DFT results

Crystal, Space group, Method, Energy of mixing from WTe2 and WSe2 in the P63/mmc structure [meV/atom]
trigonal ordered WTe0.5Se1.5, P3m1, rev-vdW-DF2, 24.86